First-principles data

BaSrIn<sub>6</sub> in #187 by DFT-r2SCAN -> width of hyperbolic range 0.00 eV, mean interband ε2 from 800 to 2500 nm 40
Y<sub>2</sub>NiGa in #11 by DFT-r2SCAN -> width of hyperbolic range 0.00 eV, mean interband ε2 from 800 to 2500 nm 40